Simulation summary

RPBE gives the rearranged defect that replaces one Al with Cl in Al6Re (space group Cmcm, No. 63) (remark: not checked against measurements) a formation energy relative to that of off-center Cl on Al's site, at the 8f Al site of -0.28 eV.